Compound & Space group & Case & Functional & Remark & Result \\
\hline
W$_3$MoS$_3$Se$_5$ & Cm & +1.6% (100) biaxial strain, out-of-plane dimension fixed & GFN1-xTB (tight binding) & - & energy relative to the unstrained cell 5.843 meV/atom; mean in-plane stress, positive in tension 3.092 GPa \\
tetragonal sodium niobate & P4/mbm & -1% (100) biaxial strain & DFT (PBEsol) & doubtful & hole mass (harmonic mean over directions) 1.620 m_e \\